DFT results

| compound | symmetry | functional | volume per atom [A^3/atom] |
|---|---|---|---|
| Ni5Pd2Fe | I4/mmm, No. 139 | r2SCAN+rVV10 | 11.8 |